{"formula": "orthorhombic Zr2Rh2Al", "sg": "Immm, #71", "xc": "r2SCAN meta-GGA", "elastic tensor component C44 [GPa]": 21.1, "elastic tensor component C55 [GPa]": 42.4, "elastic tensor component C66 [GPa]": 51.1}
{"formula": "ScHf2Mn9", "sg": "P1", "xc": "r2SCAN meta-GGA", "elastic tensor component C24 [GPa]": -0.6, "elastic tensor component C25 [GPa]": -0.6, "elastic tensor component C26 [GPa]": 3.1, "elastic tensor component C34 [GPa]": -1.8, "elastic tensor component C35 [GPa]": -5.9, "elastic tensor component C36 [GPa]": -1.7}
{"formula": "orthorhombic La4Pt3Sn", "sg": "Pmm2, #25", "xc": "r2SCAN meta-GGA", "elastic tensor component C44 [GPa]": 28.6, "elastic tensor component C55 [GPa]": 13.3, "elastic tensor component C66 [GPa]": 34.1}
{"formula": "monoclinic RhBiAs", "sg": "P2_1/c, #14", "xc": "r2SCAN meta-GGA", "elastic tensor component C44 [GPa]": 57.6, "elastic tensor component C55 [GPa]": 54.3, "elastic tensor component C66 [GPa]": 77.6, "elastic tensor component C15 [GPa]": 10.5, "elastic tensor component C25 [GPa]": -18.7, "elastic tensor component C35 [GPa]": -21.2}
{"formula": "orthorhombic Sc2Rh3Ir3", "sg": "Pmmm, #47", "xc": "r2SCAN meta-GGA", "elastic tensor component C44 [GPa]": 149, "elastic tensor component C55 [GPa]": 151, "elastic tensor component C66 [GPa]": 154}
{"formula": "monoclinic MgZr2", "sg": "C2/m, #12", "xc": "r2SCAN meta-GGA", "elastic tensor component C44 [GPa]": 35.7, "elastic tensor component C55 [GPa]": 40.8, "elastic tensor component C66 [GPa]": 39.8, "elastic tensor component C15 [GPa]": -8.4, "elastic tensor component C25 [GPa]": 9.0, "elastic tensor component C35 [GPa]": 4.1}
{"formula": "orthorhombic MgIrSi", "sg": "Pnma, #62", "xc": "r2SCAN meta-GGA", "elastic tensor component C44 [GPa]": 56.1, "elastic tensor component C55 [GPa]": 79.3, "elastic tensor component C66 [GPa]": 57.7}
{"formula": "orthorhombic SrGaBi", "sg": "Pnma, #62", "xc": "r²SCAN+rVV10", "elastic tensor component C44 [GPa]": 11.5, "elastic tensor component C55 [GPa]": 16.2, "elastic tensor component C66 [GPa]": 32.3}
{"formula": "triclinic CaTi4O8", "sg": "P-1, #2", "xc": "r²SCAN+U", "elastic tensor component C45 [GPa]": 1.1, "elastic tensor component C46 [GPa]": 1.6, "elastic tensor component C56 [GPa]": -6.2}
{"formula": "1T-SnSeS", "xc": "r²SCAN+rVV10", "elastic tensor component C11 [GPa]": 122, "elastic tensor component C12 [GPa]": 33.4, "elastic tensor component C13 [GPa]": 12.1, "elastic tensor component C33 [GPa]": 28.3, "elastic tensor component C44 [GPa]": 9.2, "elastic tensor component C14 [GPa]": -0.9}
{"formula": "cubic TbAu2In", "sg": "Fm-3m, #225", "xc": "r2SCAN meta-GGA", "elastic tensor component C11 [GPa]": 121, "elastic tensor component C12 [GPa]": 93.7, "elastic tensor component C44 [GPa]": 34.1}
{"formula": "orthorhombic ZrIrGe", "sg": "Pnma, #62", "xc": "r2SCAN meta-GGA", "elastic tensor component C11 [GPa]": 299, "elastic tensor component C12 [GPa]": 132, "elastic tensor component C13 [GPa]": 132, "elastic tensor component C22 [GPa]": 306, "elastic tensor component C23 [GPa]": 161, "elastic tensor component C33 [GPa]": 353}